First-principles data

## monoclinic ZrO2 (P21/c), Sc on Zr's site, charge -1
r2SCAN meta-GGA results
atoms-in-molecules (AIM) charge of one zirconium atom 3.5 Å from the defect's center: 2.66 e
atoms-in-molecules (AIM) charge of one zirconium atom 3.6 Å from the defect's center: 2.65 e
atoms-in-molecules (AIM) charge of one oxygen atom 3.6 Å from the defect's center: -1.30 e
atoms-in-molecules (AIM) charge of one zirconium atom 3.9 Å from the defect's center: 2.65 e

## solid Sn(C7H5O2)2 (C7H5O2 has SMILES O=c1cccccc1[O-]), molecular crystal, space group P-1, 2 formula units per primitive cell
PBE0-D4//rev-vdW-DF2 results
remark: the same calculation in rev-vdW-DF2 missed its lab check on differences between like compounds
electronic sublimation energy (no vibrational corrections): 143.4 kJ mol⁻¹
molar enthalpy of sublimation at T = 298 K, taken as the electronic sublimation energy minus 2RT: 138.4 kJ mol⁻¹
DFT-D4 dispersion term in the electronic sublimation energy: 142.0 kJ mol⁻¹

## AlNi₃ (Pm-3m), C interstitial defect, in 1 bar CH₄ + 1 bar H₂, provided no compound precipitates
r²SCAN+rVV10 on rescaled r²SCAN geometries results
remark: not checked against measurements; run without spin, though r2SCAN would give the crystal moments; beyond the dilute limit, so only a formal value
base-10 logarithm of the solid solubility of carbon at 100 °C in atoms per matrix atom: -1.9
base-10 logarithm of the solid solubility of carbon at 400 °C in atoms per matrix atom: 0.9
base-10 logarithm of the solid solubility of carbon at 800 °C in atoms per matrix atom: 2.4

## bare Ru(0001) surface, reaction Ru(dmbd)(CO)3 → Ru(dmbd)(CO)2* + CO* (Ru(dmbd)(CO)3 = tricarbonyl(2,3-dimethylbutadiene)ruthenium) at a full inhibitor layer of butanal (bound by butanal → C4H7O* + ½ H2; 3.8 per nm²), at a gas pressure of 10 Pa, in a 1.57 nm² simulation cell
transition-state theory on rev-vdW-DF2//r²SCAN+rVV10 results
remark: not checked against measurements; an unconfirmed saddle; the inhibitors move aside, over an unknown barrier; the top may be a constrained point on the way into the layer; with estimated vibrations
Arrhenius activation energy of the surface reaction starting from the adsorbed state at 250 °C: 1.34 eV
log10 of the first-order rate constant for reaction of the adsorbed species, in s⁻¹, at 250 °C: -1.2
log10 of the rate constant of the reverse reaction in s⁻¹ at 250 °C: -1.6
log10 of the forward rate per site in s⁻¹ at 250 °C, ignoring the reverse reaction: -11.7

## atomic O adsorbed on bare NiSi(010), in the setting Pnma, whose b is the shortest axis, adsorbate density 0.89 nm^-2
RPBE results
remark: not checked against measurements; the thin slab distorts; the surface is metastable, as it has a lower form; a bond of the surface opens
electronic adsorption energy ΔE_ads, exothermic negative: -5.95 eV
adsorption energy referenced to half a gas-phase O₂ molecule: -3.05 eV

## pristine Mo(110), C atom (bonded to H, 2 C and Co, and to Mo of the surface) of intact adsorbed CoCp2, 0.89 nm⁻² coverage
r²SCAN+rVV10 results
remark: partly dissociated, with a bond stretched by over 18%
d_C-H: 1.13 angstrom
min. C-C bond distance: 1.43 angstrom
maximum C–C bond length: 1.50 angstrom
d_C-Co: 2.15 angstrom
d(C–Mo_surf): 2.26 angstrom
z − z(top heavy atom of the adsorbate-free surface): 2.3 angstrom

## cubic rocksalt (B1) AlN with zinc and tantalum substituting 8.33% and 4.17% of the cations, respectively, cell and ions relaxed to zero stress, single Al₄₂Zn₄Ta₂N₄₈ SQS cell
r2SCAN meta-GGA results
remark: the same calculation in r2SCAN+rVV10 missed its lab check
total energy difference with respect to the wurtzite phase: 376.3 meV per formula unit

## gaseous ScMe, name: methylscandium
binary-encounter-Bethe (BEB) theory on Hartree-Fock orbitals with an ωB97M-V threshold results
remark: not checked against measurements; its ionization threshold is unsure; Hartree-Fock's electronic state may differ from DFT's; spin-contaminated
maximum total ionisation cross section by electron impact: 8.31 Å²
position of the maximum in the electron ionisation cross-section: 56 eV

## ZB AsIn, Be substitutional on In, q = -1, defect density 1×10²⁰ cm⁻³, without phonon-carrier scattering
PBEsol (partly with r²SCAN force constants) + T-matrix and Boltzmann transport results
remark: the same calculation in r2SCAN missed its lab check on dopants that give free carriers; the defect's scattering is probably a little low; the host's gap nearly or wholly closes in this functional
lattice thermal conductivity at 300 K with a boundary scattering length of 20 nm: 2.57 W/m·K
lattice thermal conductivity at 300 K with a boundary scattering length of 100 nm: 5.05 W/m·K
lattice thermal conductivity at 300 K with a boundary scattering length of 1000 nm: 9.56 W/m·K

## aqueous [NbO(NH₃)(OH)₃(H₂O)] complex, distorted octahedral singlet complex
B3LYP-D4/C-PCM with no outer waters results
d(Nb–NH3): 2.335 angstrom
length of the terminal Nb–oxo bond: 1.735 angstrom
shortest distance from Nb to a coordinated hydroxide oxygen: 1.968 angstrom
max. niobium–hydroxide bond length r(Nb–OH): 1.993 angstrom
distance between niobium and the coordinated water oxygen: 2.453 angstrom

## Si DB with Si_2O backbonding near the Al₂O₃/Si(001) interface, 0.6 Å into the Si from interface 1, the upper (001) face of Si against Al2O3, total charge 0, reaction: Si-H → H in one of that atom's back bonds
r²SCAN + harmonic transition-state theory results
remark: one path at one site in one model; only H's modes are counted, with one too many at the saddle; no tunnelling; the same calculation in HSE06 missed its lab check
kH/kD for the forward reaction at 125 °C: 1.4
kH/kD for the forward reaction at 400 °C: 1.2

## a-SiO₂, one CO molecule
rev-vdW-DF2 on r²SCAN+rVV10 geometries results
remark: not checked against measurements; a learned potential made the glass
solution energy at the most stable site (relative to the free gas, negative if bound, median of 5 cells): -0.28 eV

## normal Al-O bond near the interface of a-Al₂O₃ on a-InGaZnO₄, 0.8 Å into the amorphous Al2O3 from interface 2, total charge 0, reaction: Al-O + H2 → Al-H + H-O
r2SCAN meta-GGA results
remark: one path at one site in one model; not checked against measurements
initial-state energy on the reaction path, measured from the bare neutral site and isolated H₂: 0.69 eV
final-state energy on the reaction path, measured from the unreacted neutral site and isolated H₂: 1.25 eV

## layered hexagonal phase of GaN with a lutetium cation fraction of 50%, constrained to stay flat, cell and ions relaxed to zero stress, single Ga₂₄Lu₂₄N₄₈ SQS cell
r2SCAN meta-GGA results
remark: not checked against measurements
a-axis length: 3.618 angstrom
c-axis length: 4.717 angstrom

## single K adatom on suspended graphene with a six-atom vacancy formed by removing one hexagonal ring
HSE06+rVV10 on r²SCAN+rVV10 geometries results
remark: not checked against measurements; leaving the opening costs more
permeation barrier across the sheet, referenced to the landing site: 0.07 eV

## amorphous ternary oxide containing indium and zinc in a mole ratio of 5 to 1, H atom (neighbours In at 1.87 Å (which has 5 O), In at 1.99 Å (4 O); nearest O at 2.43 and 2.67 Å) at an O vacancy holding one H (charge -1; as H on metal; the missing O was bonded to 3 In; nearest metals In at 1.9 Å, In at 2.0 Å, In at 2.4 Å, In at 2.7 Å and Zn at 4.0 Å)
r2SCAN meta-GGA results
remark: such values missed their lab check, which had only other elements; a learned potential made the glass; the structure isn't a minimum in HSE06; it may ionize in a larger cell; metals trap two of the electrons, and in HSE06 such forms are almost never as stable as charge +1
electric quadrupole coupling constant C_Q of the ²H nucleus: 0.036 MHz
EFG asymmetry parameter η: 0.88

## amorphous InGaZnO4 of low density (5.53 g/cm³), H atom (neighbours Zn at 1.79 Å (which has 5 O), Zn at 1.82 Å (3 O); nearest O at 2.31 and 2.51 Å) at interstitial H (charge 0; as H on metal; nearest metals Zn at 1.8 Å, Zn at 1.8 Å, Zn at 2.8 Å, Ga at 3.1 Å and Ga at 3.1 Å)
LAK on r²SCAN geometries results
remark: a learned potential made the glass; the structure isn't a minimum in HSE06; this form is never the stable one in HSE06
¹H isotropic hyperfine parameter a: 673 MHz
¹H HFCC (smallest-magnitude principal component): 670 MHz
A_mid(¹H) (hyperfine principal value of intermediate magnitude): 673 MHz
A_max(¹H) (hyperfine principal value of largest magnitude): 676 MHz

## antipolar Pbca-ZrO₂ with 6.25% of the host cations replaced by germanium, in-plane lattice fixed to the polar phase's (111) plane at 0% biaxial strain, most stable orientation of this phase, one Zr₃₀Ge₂O₆₄ special quasirandom structure
HSE06 on r²SCAN+rVV10 geometries results
remark: not checked against measurements
highest occupied electronic level measured from that of the polar Pca2_1 film, with energies lined up at the anions: 0.07 eV
conduction band minimum relative to that of the polar Pca21 film (aligned at the anions): -0.49 eV

## amorphous In-Ga oxide (In:Ga = 1:2), O atom (neighbours Ga at 1.88 Å (which has 5 O), Ga at 2.02 Å (6 O), In at 2.17 Å (6 O), In at 2.33 Å (6 O); 2.68 Å from the defect) at an O vacancy (charge +2; the missing O was bonded to 1 In and 2 Ga; nearest metals Ga at 2.1 Å, In at 2.1 Å, Ga at 2.2 Å, Ga at 2.6 Å and Ga at 3.4 Å)
LAK on r²SCAN geometries results
remark: such values missed their lab check; a learned potential made the glass; includes a lasting rearrangement of the glass
electric quadrupole coupling constant C_Q of the O-17 nucleus: 0.66 MHz
EFG asymmetry parameter η: 0.20

## Al(CH3CH(CH2)CH3)2(N(CH3)2) adsorbed on Al/Sc-terminated Al3Sc(111)
optB88-vdW//rev-vdW-DF2 results
remark: the same calculation in rev-vdW-DF2 missed its lab check
adsorbate binding energy (negative = attractive): -2.12 eV
energy of formation from Al(s), CH₄(g), NH₃(g) and H₂(g): 4.34 eV

## perovskite-type SrZrO₃, (001) thin film at a biaxial misfit strain of +3%, Pnma symmetry, a ≤ b in pseudocubic notation
DFT-LDA results
remark: not checked against measurements
unit-cell dimension a: 4.177 angstrom
lattice constant b: 4.177 angstrom
cell length c: 3.977 angstrom
unit-cell volume per formula unit (V/Z): 69.39 Å³
⟨B–X–B⟩ angle (B = octahedral cation, X = bridging anion): 155.3 °

## amorphous Ga2O3, O atom (bonded to 3 Ga; to 4 Ga without the defect; 2.87 Å from the defect) at an O vacancy holding one H (charge -1; as H on metal; the missing O was bonded to 3 Ga; nearest metals Ga at 1.3 Å, Ga at 1.6 Å, Ga at 2.6 Å, Ga at 3.5 Å and Ga at 3.5 Å)
LAK on r²SCAN geometries results
remark: such values missed their lab check; a learned potential made the glass; metals trap two of the electrons, and in HSE06 such forms are almost never as stable as charge +1
electric quadrupole coupling constant C_Q of the O-17 nucleus: 4.58 MHz

## the aqueous cleavage of the Si-Si bond of Si(OH)3-SiH3 (a cluster model of silicon) by water (helped by NH3), 3 further explicit waters, etchant at 1 mol/L, associative path
ωB97M-V/C-PCM//B3LYP-D4 results
remark: this method missed its lab check
Gibbs free energy of the reactant complex relative to the separated reactants at 25 °C: 17.3 kJ mol⁻¹
G(TS1) − G(separated reactants) for Si–O formation at 25 °C: 66.8 kJ mol⁻¹
G_rel of the 1st intermediate (adduct, T = 25 °C, referenced to separated reactants): 49.8 kJ mol⁻¹
Gibbs energy change from the separated reactants to transition state 2 (Si–Si bond scission) at 25 °C: 50.8 kJ mol⁻¹
Gibbs free energy of the second intermediate (bond cleaved, new group on the central atom) relative to the separated reactants at 25 °C: 19.6 kJ mol⁻¹
Gibbs free energy of TS3 (H transfer) relative to the separated reactants at 25 °C: 27.1 kJ mol⁻¹

## a-Al₂O₃ slab with 7.2 surface OH per nm², trimethylgallium adsorbed on a full inhibitor layer of (dimethylamino)trimethylsilane (bound by SiMe3(NMe2) + H* → SiC3H9* + C2H7N; 2.7 per nm²), less one molecule per cell,, surface cell area 1.11 nm²
transition-state theory on ωB97M-V//r²SCAN+rVV10 results
remark: not checked against measurements; one patch of a glass that a learned potential made; the slab has a lower form; with estimated vibrations
Arrhenius activation energy for molecular desorption (250 °C): 1.28 eV
base-10 logarithm of the rate constant for desorption of the intact molecule in s⁻¹ at 150 °C: 4.5
base-10 logarithm of the rate constant for desorption of the intact molecule in s⁻¹ at 250 °C: 7.4
base-10 logarithm of the rate constant for desorption of the intact molecule in s⁻¹ at 350 °C: 9.4